DFT results

Task: estimate the r2SCAN meta-GGA result for InAl3Ga2N6 (Cm) (+3% biaxial strain in the (001) plane, other dimensions held).
Answer: strain energy 29.08 meV per atom and ⟨σ∥⟩ (tension positive) 12.69 GPa

Task: estimate the r2SCAN meta-GGA result for antifluorite Mg2Si ((110)-plane biaxial strain: -1.5%).
Answer: strain energy 4.352 meV per atom and ⟨σ∥⟩ (tension positive) -2.252 GPa

Q: What does PET-OMAD-S (machine-learned potential) give for γ-MoC (P-6m2, hexagonal) ((0001)-plane biaxial strain: +1%)?
A: The strain energy is 3.983 meV per atom and the ⟨σ∥⟩ (tension positive) is 6.198 GPa.

Q: What does DFT (PBEsol) give for InAl2NAs2 (P3m1) (-3% biaxial strain in the (0001) plane)?
A: The strain energy is 20.29 meV per atom and the ⟨σ∥⟩ (tension positive) is -5.343 GPa.

Task: estimate the LAK result for SrAsH (P21/m) (+1.6% biaxial strain in the (010) plane, other dimensions held).
Answer: strain energy 2.929 meV per atom and ⟨σ∥⟩ (tension positive) 1.248 GPa

Q: What does SevenNet-0 (machine-learned potential) give for A15 V3Ir (-3% uniaxial deformation along [001])?
A: The strain energy is 1.916 meV per atom and the σ (uniaxial, tension positive) is -1.790 GPa.

Task: estimate the MACE-MPA-0 (machine-learned potential) result for ordered MgSe0.5Te0.5 (P4/mmm, tetragonal) ([100]–[001] shear strain: +3.38%).
Answer: strain energy 2.752 meV per atom and shear stress τ 1.095 GPa

Q: What does rVV10 give for ordered W0.5Mo0.5S1.75Se0.25 (P3m1, trigonal) ((0001)-plane biaxial strain: +1.5%)?
A: The strain energy is 6.589 meV per atom and the ⟨σ∥⟩ (tension positive) is 3.639 GPa.